DFT results

KBaLaF6 (P-6); r2SCAN shifted to the HSE06 gap; long-wavelength limit of the optical refractive index n$_∞$ 1.53; optical dielectric constant 2.33; refractive index at 589 nm 1.53; birefringence in the long-wavelength limit 0.007; birefringence (λ = 589 nm) 0.007; constringence 97
C$_4$H$_{10}$N$_{14}$O$_3$ (P-1, No. 2); r2SCAN+rVV10 shifted to the HSE06 gap; long-wavelength limit of the optical refractive index n$_∞$ 1.79; optical dielectric constant 3.20; refractive index at 589 nm 1.83; birefringence in the long-wavelength limit 0.349; birefringence (λ = 589 nm) 0.389; constringence 22
Ac$_2$ZnCoO$_6$ (Fm-3m, No. 225); r2SCAN+U shifted to the HSE06 gap; long-wavelength limit of the optical refractive index n$_∞$ 2.51; optical dielectric constant 6.29; refractive index at 589 nm 2.76; lowest photon energy with direct absorption coefficient α$_{dir}$ ≥ 1 μm⁻¹ 2.83 eV; calculated absorption onset energy minus bandgap 0.84 eV; lowest photon energy with direct absorption coefficient α$_{dir}$ ≥ 10 μm⁻¹ 2.98 eV
Li$_2$PbZnO$_4$ (P2/m, No. 10); r2SCAN shifted to the HSE06 gap; long-wavelength limit of the optical refractive index n$_∞$ 2.03; optical dielectric constant 4.14; refractive index at 589 nm 2.10; birefringence in the long-wavelength limit 0.108; birefringence (λ = 589 nm) 0.115; lowest photon energy with direct absorption coefficient α$_{dir}$ ≥ 1 μm⁻¹ 3.39 eV
Li4AlSbO6 (C2); r2SCAN shifted to the HSE06 gap; long-wavelength limit of the optical refractive index n$_∞$ 1.75; optical dielectric constant 3.07; refractive index at 589 nm 1.77; birefringence in the long-wavelength limit 0.040; birefringence (λ = 589 nm) 0.042; constringence 59
LiCuSn2Cl6 (R3); r2SCAN+rVV10 shifted to the HSE06 gap; long-wavelength limit of the optical refractive index n$_∞$ 2.00; optical dielectric constant 4.00; refractive index at 589 nm 2.07; birefringence in the long-wavelength limit 0.072; birefringence (λ = 589 nm) 0.084; constringence 21
K2NaUTe4 (P2/m); r2SCAN+rVV10 shifted to the HSE06 gap; long-wavelength limit of the optical refractive index n$_∞$ 2.68; optical dielectric constant 7.16; refractive index at 589 nm 2.62; birefringence in the long-wavelength limit 0.446; birefringence (λ = 589 nm) 0.711; lowest photon energy with direct absorption coefficient α$_{dir}$ ≥ 1 μm⁻¹ 1.08 eV
Cs$_2$SrCaF$_6$ (P4/mmm, No. 123); r2SCAN shifted to the HSE06 gap; long-wavelength limit of the optical refractive index n$_∞$ 1.49; optical dielectric constant 2.21; refractive index at 589 nm 1.49; birefringence in the long-wavelength limit 0.001; birefringence (λ = 589 nm) 0.001; constringence 88
Ag$_3$TeS$_3$Cl (R3m, No. 160); r2SCAN+rVV10 shifted to the HSE06 gap; long-wavelength limit of the optical refractive index n$_∞$ 2.49; optical dielectric constant 6.19; refractive index at 589 nm 2.75; birefringence in the long-wavelength limit 0.179; birefringence (λ = 589 nm) 0.286; lowest photon energy with direct absorption coefficient α$_{dir}$ ≥ 1 μm⁻¹ 2.49 eV
AuSe6Cl2 (P-1); r2SCAN+rVV10 shifted to the HSE06 gap; long-wavelength limit of the optical refractive index n$_∞$ 2.98; optical dielectric constant 8.90; refractive index at 589 nm 2.84; birefringence in the long-wavelength limit 0.965; birefringence (λ = 589 nm) 0.817; lowest photon energy with direct absorption coefficient α$_{dir}$ ≥ 1 μm⁻¹ 1.15 eV
Na$_2$BaCuV$_2$O$_8$ (C2/c, No. 15); r2SCAN shifted to the HSE06 gap; long-wavelength limit of the optical refractive index n$_∞$ 1.91; optical dielectric constant 3.65; refractive index at 589 nm 1.95; birefringence in the long-wavelength limit 0.020; birefringence (λ = 589 nm) 0.020; constringence 32
Cs$_2$NaLuI$_6$ (Fm-3m, No. 225); r2SCAN+rVV10 shifted to the HSE06 gap; long-wavelength limit of the optical refractive index n$_∞$ 1.90; optical dielectric constant 3.61; refractive index at 589 nm 1.96; constringence 22; lowest photon energy with direct absorption coefficient α$_{dir}$ ≥ 1 μm⁻¹ 4.61 eV; calculated absorption onset energy minus bandgap 0.20 eV
K$_4$Ce$_3$S$_8$ (R-3m, No. 166); r2SCAN+rVV10 shifted to the HSE06 gap; long-wavelength limit of the optical refractive index n$_∞$ 2.22; optical dielectric constant 4.92; refractive index at 589 nm 2.53; birefringence in the long-wavelength limit 0.227; birefringence (λ = 589 nm) 0.434; lowest photon energy with direct absorption coefficient α$_{dir}$ ≥ 1 μm⁻¹ 2.25 eV
C$_2$H$_4$N$_6$O$_4$ (P-1, No. 2); r2SCAN+rVV10 shifted to the HSE06 gap; long-wavelength limit of the optical refractive index n$_∞$ 1.78; optical dielectric constant 3.17; refractive index at 589 nm 1.84; birefringence in the long-wavelength limit 0.370; birefringence (λ = 589 nm) 0.425; constringence 16
RaSi$_6$N$_8$ (Imm2, No. 44); r2SCAN shifted to the HSE06 gap; long-wavelength limit of the optical refractive index n$_∞$ 2.06; optical dielectric constant 4.25; refractive index at 589 nm 2.10; birefringence in the long-wavelength limit 0.035; birefringence (λ = 589 nm) 0.040; constringence 38
Ra$_2$Fe$_2$OSe$_2$F$_2$ (I4/mmm, No. 139); r2SCAN shifted to the HSE06 gap; long-wavelength limit of the optical refractive index n$_∞$ 2.11; optical dielectric constant 4.46; refractive index at 589 nm 2.18; birefringence in the long-wavelength limit 0.121; birefringence (λ = 589 nm) 0.155; constringence 20
Sr5Sn2As6 (Pbam); r2SCAN+rVV10 shifted to the HSE06 gap; long-wavelength limit of the optical refractive index n$_∞$ 3.20; optical dielectric constant 10.3; refractive index at 589 nm 3.60; birefringence in the long-wavelength limit 0.147; birefringence (λ = 589 nm) 0.143; lowest photon energy with direct absorption coefficient α$_{dir}$ ≥ 1 μm⁻¹ 0.91 eV
Pb$_3$FeF$_9$·H$_2$O (P-1, No. 2); r2SCAN+U shifted to the HSE06 gap; long-wavelength limit of the optical refractive index n$_∞$ 1.75; optical dielectric constant 3.06; refractive index at 589 nm 1.78; birefringence in the long-wavelength limit 0.013; birefringence (λ = 589 nm) 0.015; constringence 36
Na(O$_2$)F$_2$ (P-1, No. 2); r2SCAN+rVV10 shifted to the HSE06 gap; long-wavelength limit of the optical refractive index n$_∞$ 2.20; optical dielectric constant 4.84; birefringence in the long-wavelength limit 1.723; birefringence (λ = 589 nm) 4.359; lowest photon energy with direct absorption coefficient α$_{dir}$ ≥ 1 μm⁻¹ 2.00 eV; calculated absorption onset energy minus bandgap 0.02 eV
La$_6$OsCl$_{10}$ (P-1, No. 2); r2SCAN+rVV10 shifted to the HSE06 gap; long-wavelength limit of the optical refractive index n$_∞$ 2.68; optical dielectric constant 7.17; refractive index at 589 nm 2.22; birefringence in the long-wavelength limit 0.444; birefringence (λ = 589 nm) 0.425; lowest photon energy with direct absorption coefficient α$_{dir}$ ≥ 1 μm⁻¹ 0.72 eV
CsRbAgBi (Ama2, No. 40); r2SCAN+rVV10 shifted to the HSE06 gap; long-wavelength limit of the optical refractive index n$_∞$ 2.75; optical dielectric constant 7.55; refractive index at 589 nm 4.11; birefringence in the long-wavelength limit 0.479; birefringence (λ = 589 nm) 1.159; lowest photon energy with direct absorption coefficient α$_{dir}$ ≥ 1 μm⁻¹ 1.87 eV
C$_2$H$_5$N$_3$O$_4$S$_2$ (P2$_1$2$_1$2$_1$, No. 19); r2SCAN+rVV10 shifted to the HSE06 gap; long-wavelength limit of the optical refractive index n$_∞$ 1.71; optical dielectric constant 2.92; refractive index at 589 nm 1.73; birefringence in the long-wavelength limit 0.158; birefringence (λ = 589 nm) 0.176; constringence 37
Ba$_3$TeO$_6$ (R-3, No. 148); r2SCAN shifted to the HSE06 gap; long-wavelength limit of the optical refractive index n$_∞$ 1.82; optical dielectric constant 3.32; refractive index at 589 nm 1.85; birefringence in the long-wavelength limit 0.013; birefringence (λ = 589 nm) 0.013; constringence 40
Na$_3$ErBr$_6$ (C2, No. 5); r2SCAN+rVV10 shifted to the HSE06 gap; long-wavelength limit of the optical refractive index n$_∞$ 1.74; optical dielectric constant 3.03; refractive index at 589 nm 1.77; birefringence in the long-wavelength limit 0.009; birefringence (λ = 589 nm) 0.009; constringence 34